Calculations on Be-site Cu in alpha-BeO (growth conditions most conducive to defect formation) with r2SCAN with HSE06 band edges yield a formation energy with the Fermi level at midgap of 1.35 eV. Calculations on F on S's site in Cu2ZnSnSe3S (P1) (in the growth that favours it most) with r2SCAN with HSE06 band edges (remark: further charges may be stable) yield a formation energy with the Fermi level at midgap of 1.24 eV.